Compound  Case  Method  Remark  Binding energy E_b of the germanium 3d5/2 level with respect to the vacuum level of the surface without adsorbates (calibrated to one measured line) [eV]  Ge 3d5/2 relative binding energy (substrate line set to zero) [eV]  Initial-state part of BE(Ge 3d5/2) − BE(substrate Ge 3d5/2) [eV]  Final-state contribution to the Ge 3d5/2 core-level shift relative to the substrate peak [eV]
clean (100) surface of germanium with p(2×2) ordering of buckled dimers  surface Ge atom (bonded to 3 Ge, and to B of the adsorbate; 0.4 Å below the adsorbate-free surface's top heavy atom) beside intact adsorbed BCl3, adsorption density 0.78 nm⁻²  r2SCAN ΔSCF on r2SCAN+rVV10 geometries  its lab check passed, but had no case like this; partly dissociated, with a bond stretched by over 18%; a 3p hole stands in for the 3d one; at best metastable, as a reacted form is lower  33.70  -0.10  -0.17  0.07